{"formula": "InGaZnO4", "sg": "P2/m", "case": "Si on Ga's site next to a vacancy of In, Ga and Zn ordered in rows, charge -2, C1 symmetry", "xc": "HSE06 at r2SCAN's lattice", "mean distance from Si to 4 O neighbours (for the defect's Si) [Å]": 1.653}